Computed values

r2SCAN on r2SCAN+rVV10 geometries gives a surface Ru atom (bonded to 9 Ru, and to Cl and Hf of the adsorbate; level with the adsorbate-free surface's top heavy atom) beside intact adsorbed HfCp2Cl2 on clean (0001) surface of ruthenium (adsorbate coverage of 0.99 per nm²) (remark: partly dissociated, with a bond stretched by over 18%) a net Bader charge of the ruthenium atom in the ground state of 0.04 e and a QTAIM charge of Ru in the presence of the core hole, including the hole's charge of -0.23 e.